Simulation summary

compound	case	theory	remark	result
amorphous Ga-Zn-O with Ga:Zn = 1:1	O atom (bonded to 3 Ga and 1 Zn; 3.14 Å from the defect) at an O vacancy holding one H (charge -1; as H on metal; the missing O was bonded to 2 Ga and 1 Zn; nearest metals Ga at 1.2 Å, Ga at 1.7 Å, Zn at 2.7 Å, Ga at 3.5 Å and Zn at 3.6 Å)	HSE06 on r2SCAN geometries	such values missed their lab check; a learned potential made the glass; metals trap two of the electrons; the sign means little, as η is near 1	NQCC C_Q for ¹⁷O 3.74 MHz
amorphous In-Ga-Zn-O (In:Ga:Zn = 1:3:6)	O atom (bonded to 2 In and 2 Zn; 3.31 Å from the defect) at an O vacancy holding one H (charge +1; as H on metal; the missing O was bonded to 3 In and 1 Zn; nearest metals In at 2.2 Å, In at 2.5 Å, Zn at 2.5 Å, In at 2.5 Å and In at 3.0 Å)	HSE06 on r2SCAN geometries	such values missed their lab check; a learned potential made the glass	NQCC C_Q for ¹⁷O -2.74 MHz
amorphous Ga-Zn-O with Ga:Zn = 2:1	O atom (bonded to 2 Ga and 1 Zn; 2.88 Å from the defect) at interstitial H (charge -1; as H on metal; nearest metals Ga at 1.6 Å, Ga at 2.7 Å, Zn at 2.8 Å, Zn at 3.0 Å and Ga at 3.0 Å)	r2SCAN	such values missed their lab check; a learned potential made the glass; usually not the lowest form at this charge; includes a lasting rearrangement of the glass	NQCC C_Q for ¹⁷O -3.41 MHz; quadrupolar asymmetry 0.67
amorphous In-Ga-Zn-O (In:Ga:Zn = 1:4:1)	O atom (bonded to 2 In and 2 Ga; 3.10 Å from the defect) at an O vacancy (charge 0; the missing O was bonded to 1 In, 2 Ga and 1 Zn; nearest metals Ga at 1.5 Å, Zn at 1.8 Å, In at 2.3 Å, Ga at 2.8 Å and Zn at 3.1 Å)	r2SCAN	such values missed their lab check; a learned potential made the glass	NQCC C_Q for ¹⁷O -1.29 MHz; quadrupolar asymmetry 0.47
amorphous In-Zn-O with In:Zn = 1:3	O atom (bonded to 1 In and 3 Zn; 3.40 Å from the defect) at an O vacancy with one H 3.0 Å away (charge -1; as H on metal; the missing O was bonded to 1 In and 3 Zn; the metals nearest to the vacant site are Zn at 1.4 Å, Zn at 1.5 Å, In at 2.1 Å, Zn at 2.5 Å and Zn at 3.2 Å)	r2SCAN	such values missed their lab check; a learned potential made the glass; it may ionize in a larger cell; metals trap two of the electrons, and in HSE06 such forms are almost never as stable as charge +1	NQCC C_Q for ¹⁷O -1.36 MHz; quadrupolar asymmetry 0.84
amorphous In-Ga-O with In:Ga = 3:1	O atom (bonded to 2 In and 2 Ga; 3.63 Å from the defect) at interstitial H (charge +1; as a hydroxyl; nearest metals Ga at 2.5 Å, In at 2.5 Å, In at 2.6 Å, In at 2.6 Å and In at 3.1 Å)	r2SCAN	such values missed their lab check; a learned potential made the glass	NQCC C_Q for ¹⁷O 3.08 MHz; quadrupolar asymmetry 0.08
amorphous In-Ga-Zn-O (In:Ga:Zn = 3:2:1)	O atom (bonded to 2 In, 1 Ga and 1 Zn; 2.48 Å from the defect) at an O vacancy with one H 2.3 Å away (charge -1; as H on metal; the missing O was bonded to 2 In and 2 Ga; the metals nearest to the vacant site are In at 1.8 Å, Ga at 2.2 Å, In at 2.4 Å, Ga at 2.4 Å and In at 2.8 Å)	HSE06 on r2SCAN geometries	such values missed their lab check; a learned potential made the glass; metals trap two of the electrons, and in HSE06 such forms are almost never as stable as charge +1	NQCC C_Q for ¹⁷O -3.41 MHz
amorphous In-Ga-Zn oxide (In:Ga:Zn = 3:1:1)	O atom (bonded to 3 In and 1 Zn at 1.95 to 2.28 Å), defect-free, quenched sample 6	r2SCAN with semicore states	such values missed their lab check; a learned potential made the glass	NQCC C_Q for ¹⁷O 2.33 MHz
amorphous Ga-Zn-O with Ga:Zn = 5:1	O atom (bonded to 3 Ga; 3.46 Å from the defect) at interstitial H (charge +1; as a hydroxyl; nearest metals Ga at 2.4 Å, Ga at 2.5 Å, Ga at 2.5 Å, Zn at 3.0 Å and Ga at 3.1 Å)	LAK on r2SCAN geometries	such values missed their lab check; a learned potential made the glass	NQCC C_Q for ¹⁷O 6.05 MHz
amorphous In-Ga-Zn-O (In:Ga:Zn = 4:1:1)	O atom (bonded to 3 In; 2.72 Å from the defect) at interstitial H (charge +1; as a hydroxyl; nearest metals In at 2.4 Å, In at 2.6 Å, In at 2.7 Å, Ga at 2.8 Å and Ga at 2.8 Å)	HSE06 on r2SCAN geometries	such values missed their lab check; a learned potential made the glass; includes a lasting rearrangement of the glass	NQCC C_Q for ¹⁷O 6.06 MHz
amorphous In-Ga-Zn-O (In:Ga:Zn = 1:2:1)	O atom (bonded to 1 In and 3 Zn at 1.96 to 2.08 Å), defect-free, melt-quenched sample 5	LAK on r2SCAN geometries	such values missed their lab check; a learned potential made the glass	NQCC C_Q for ¹⁷O -2.25 MHz
amorphous In-Ga-Zn oxide (In:Ga:Zn = 4:2:3)	O atom (bonded to 3 In; 3.11 Å from the defect) at an O vacancy with one H 2.8 Å away (charge -1; as H on metal; the missing O was bonded to 3 In; the metals nearest to the vacant site are In at 1.9 Å, In at 2.0 Å, In at 2.5 Å, In at 3.1 Å and In at 3.2 Å)	LAK on r2SCAN geometries	such values missed their lab check; a learned potential made the glass; metals trap two of the electrons, and in HSE06 such forms are almost never as stable as charge +1	NQCC C_Q for ¹⁷O 4.96 MHz
am-Ga2O3	O atom (bonded to 3 Ga at 1.84 to 1.93 Å), defect-free, melt-quenched sample 6	r2SCAN with semicore states	such values missed their lab check; a learned potential made the glass	NQCC C_Q for ¹⁷O 5.38 MHz
amorphous In-Zn-O with In:Zn = 1:2	O atom (bonded to 4 Zn; 3.90 Å from the defect) at interstitial H (charge -1; as H on metal; nearest metals In at 1.9 Å, Zn at 2.0 Å, In at 2.2 Å, In at 3.2 Å and In at 3.2 Å)	LAK on r2SCAN geometries	such values missed their lab check; a learned potential made the glass; usually not the lowest form at this charge	NQCC C_Q for ¹⁷O -3.80 MHz
am-In2O3	O atom (bonded to 4 In; 3.54 Å from the defect) at interstitial H (charge +1; as a hydroxyl; nearest metals In at 2.5 Å, In at 2.6 Å, In at 2.7 Å, In at 2.8 Å and In at 3.0 Å)	r2SCAN	such values missed their lab check; a learned potential made the glass	NQCC C_Q for ¹⁷O -1.78 MHz; quadrupolar asymmetry 0.86
amorphous In-Ga oxide (In:Ga = 1:2)	O atom (bonded to 2 In and 2 Ga; 2.82 Å from the defect) at interstitial H (charge +1; as a hydroxyl; nearest metals Ga at 2.4 Å, In at 2.6 Å, Ga at 3.1 Å, Ga at 3.2 Å and In at 3.2 Å)	r2SCAN	such values missed their lab check; a learned potential made the glass; includes a lasting rearrangement of the glass	NQCC C_Q for ¹⁷O 1.93 MHz; quadrupolar asymmetry 0.51
amorphous In-Ga-Zn-O (In:Ga:Zn = 2:1:3)	O atom (bonded to 1 In and 3 Zn; 2.76 Å from the defect) at an O vacancy holding one H (charge +1; as H on metal; the missing O was bonded to 3 In and 1 Zn; nearest metals In at 2.0 Å, In at 2.1 Å, Zn at 2.5 Å, In at 2.6 Å and Zn at 3.2 Å)	HSE06 on r2SCAN geometries	such values missed their lab check; a learned potential made the glass	NQCC C_Q for ¹⁷O -1.12 MHz
amorphous In-Ga-Zn-O (In:Ga:Zn = 1:1:2)	O atom (bonded to 3 Zn; to 1 In and 3 Zn without the defect; 3.46 Å from the defect) at an O vacancy (charge +2; the missing O was bonded to 1 Ga and 3 Zn; nearest metals Zn at 2.2 Å, Zn at 2.3 Å, Zn at 2.3 Å, Ga at 2.7 Å and Zn at 3.2 Å)	HSE06 on r2SCAN geometries	such values missed their lab check; a learned potential made the glass	NQCC C_Q for ¹⁷O 2.11 MHz
amorphous In-Ga-Zn-O (In:Ga:Zn = 2:1:2)	O atom (bonded to 1 In, 1 Ga and 2 Zn; 2.79 Å from the defect) at interstitial H (charge -1; as H on metal; nearest metals In at 1.8 Å, In at 2.0 Å, Zn at 2.4 Å, Zn at 2.7 Å and In at 3.2 Å)	LAK on r2SCAN geometries	such values missed their lab check; a learned potential made the glass; usually not the lowest form at this charge	NQCC C_Q for ¹⁷O -1.81 MHz
amorphous In-Ga-Zn-O (In:Ga:Zn = 2:3:1)	O atom (bonded to 3 In and 1 Ga; 2.84 Å from the defect) at an O vacancy (charge +2; the missing O was bonded to 2 In, 1 Ga and 1 Zn; nearest metals In at 2.1 Å, Ga at 2.2 Å, In at 2.3 Å, Zn at 2.6 Å and In at 3.2 Å)	LAK on r2SCAN geometries	such values missed their lab check; a learned potential made the glass	NQCC C_Q for ¹⁷O 2.58 MHz
amorphous In-Ga-Zn oxide (In:Ga:Zn = 1:1:4)	O atom (neighbours Zn at 1.99 Å (which has 4 O), Zn at 2.07 Å (3 O), In at 2.11 Å (5 O), In at 2.22 Å (6 O); 3.22 Å from the defect) at an O vacancy (charge 0; the missing O was bonded to 4 Zn; nearest metals Zn at 1.6 Å, Zn at 1.7 Å, Zn at 1.8 Å, Zn at 1.8 Å and Ga at 3.5 Å)	r2SCAN	such values missed their lab check; a learned potential made the glass; the sign means little, as η is near 1	NQCC C_Q for ¹⁷O -1.59 MHz; quadrupolar asymmetry 0.91
amorphous In-Ga-O with In:Ga = 2:1	O atom (bonded to 1 In and 2 Ga; 3.24 Å from the defect) at an O vacancy (charge +2; the missing O was bonded to 3 In; nearest metals In at 2.3 Å, In at 2.6 Å, Ga at 2.9 Å, In at 3.3 Å and Ga at 3.4 Å)	r2SCAN	such values missed their lab check; a learned potential made the glass	NQCC C_Q for ¹⁷O 5.77 MHz; quadrupolar asymmetry 0.58
amorphous In-Zn-O with In:Zn = 1:5	O atom (bonded to 4 Zn; 2.93 Å from the defect) at an O vacancy holding two H (charge +2; as one H on metal and a hydroxyl; the missing O was bonded to 4 Zn; nearest metals Zn at 1.7 Å, Zn at 2.0 Å, Zn at 2.2 Å, Zn at 2.6 Å and In at 3.1 Å)	LAK on r2SCAN geometries	such values missed their lab check; a learned potential made the glass; includes a lasting rearrangement of the glass; the sign means little, as η is near 1	NQCC C_Q for ¹⁷O 1.99 MHz
amorphous In-Ga-O with In:Ga = 1:5	O atom (bonded to 1 In and 2 Ga; 3.22 Å from the defect) at an O vacancy holding one H (charge +1; as H on metal; the missing O was bonded to 1 In and 2 Ga; nearest metals Ga at 1.6 Å, Ga at 2.0 Å, In at 2.5 Å, Ga at 3.3 Å and Ga at 3.6 Å)	r2SCAN	such values missed their lab check; a learned potential made the glass	NQCC C_Q for ¹⁷O 5.04 MHz; quadrupolar asymmetry 0.23
amorphous In-Ga-Zn-O (In:Ga:Zn = 10:1:1)	O atom (bonded to 4 In; 2.85 Å from the defect) at interstitial H (charge -1; as H on metal; nearest metals In at 1.8 Å, In at 2.6 Å, In at 2.9 Å, In at 3.0 Å and In at 3.1 Å)	LAK on r2SCAN geometries	such values missed their lab check; a learned potential made the glass; the structure isn't a minimum in HSE06; usually not the lowest form at this charge	NQCC C_Q for ¹⁷O 3.17 MHz
amorphous Ga-Zn-O with Ga:Zn = 1:5	O atom (bonded to 1 Ga and 2 Zn; 3.38 Å from the defect) at interstitial H (charge -1; as H on metal; nearest metals Zn at 1.6 Å, Zn at 1.7 Å, Zn at 2.5 Å, Zn at 3.0 Å and Ga at 3.0 Å)	r2SCAN	such values missed their lab check; a learned potential made the glass; usually not the lowest form at this charge; includes a lasting rearrangement of the glass	NQCC C_Q for ¹⁷O 4.17 MHz; quadrupolar asymmetry 0.23
amorphous In-Ga-O with In:Ga = 1:1	O atom (bonded to 2 In and 1 Ga; 3.37 Å from the defect) at an O vacancy holding one H (charge -1; as H on metal; the missing O was bonded to 2 In and 1 Ga; nearest metals Ga at 1.5 Å, In at 1.8 Å, In at 2.3 Å, Ga at 3.0 Å and Ga at 3.3 Å)	LAK on r2SCAN geometries	such values missed their lab check; a learned potential made the glass; it may ionize in a larger cell; metals trap two of the electrons, and in HSE06 such forms are almost never as stable as charge +1; the sign means little, as η is near 1	NQCC C_Q for ¹⁷O -2.89 MHz
amorphous Ga-Zn-O with Ga:Zn = 1:2	O atom (bonded to 2 Ga and 2 Zn; 2.74 Å from the defect) at an O vacancy (charge 0; the missing O was bonded to 1 Ga and 3 Zn; nearest metals Ga at 1.4 Å, Zn at 1.6 Å, Zn at 2.2 Å, Zn at 2.3 Å and Zn at 3.2 Å)	r2SCAN	such values missed their lab check; a learned potential made the glass	NQCC C_Q for ¹⁷O -3.44 MHz; quadrupolar asymmetry 0.46
amorphous In-Ga-Zn oxide (In:Ga:Zn = 5:1:6)	O atom (bonded to 1 In and 3 Zn; to 2 In and 2 Zn without the defect; 2.39 Å from the defect) at an O vacancy (charge +2; the missing O was bonded to 4 Zn; nearest metals Zn at 2.0 Å, Zn at 2.1 Å, Zn at 2.1 Å, Zn at 2.3 Å and Ga at 3.3 Å)	HSE06 on r2SCAN geometries	such values missed their lab check; a learned potential made the glass	NQCC C_Q for ¹⁷O -1.85 MHz
a-InGaZnO4 (low density, 4.75 g/cc)	O atom (bonded to 2 In, 1 Ga and 1 Zn; 3.27 Å from the defect) at an O vacancy (charge 0; the missing O was bonded to 2 In and 1 Ga; nearest metals Ga at 1.4 Å, In at 2.0 Å, In at 2.0 Å, Ga at 3.1 Å and Zn at 3.1 Å)	LAK on r2SCAN geometries	such values missed their lab check; a learned potential made the glass	NQCC C_Q for ¹⁷O 3.87 MHz
amorphous In-Ga-Zn-O (In:Ga:Zn = 1:3:2)	O atom (bonded to 1 In and 2 Ga; 3.16 Å from the defect) at interstitial H (charge -1; as H on metal; nearest metals In at 1.9 Å, Ga at 1.9 Å, Zn at 2.0 Å, Ga at 3.1 Å and Ga at 3.3 Å)	LAK on r2SCAN geometries	such values missed their lab check; a learned potential made the glass; usually not the lowest form at this charge	NQCC C_Q for ¹⁷O 5.42 MHz
amorphous In-Zn-O with In:Zn = 2:1	O atom (bonded to 1 In and 2 Zn; to 1 In and 3 Zn without the defect; 2.39 Å from the defect) at an O vacancy holding two H (charge +2; as one H on metal and a hydroxyl; the missing O was bonded to 1 In and 2 Zn; nearest metals Zn at 1.7 Å, In at 2.1 Å, Zn at 2.5 Å, In at 3.4 Å and In at 3.5 Å)	LAK on r2SCAN geometries	such values missed their lab check; a learned potential made the glass	NQCC C_Q for ¹⁷O 3.39 MHz